Computed values

[PBEsol+D3(BJ)] In2Al2AsPSb2 (space group Pm) (remark: doubtful: it includes the strain energy of another functional's geometry): energy of mixing from InAlAsSb and InAlPSb in the Pm structure = 6.681 meV/atom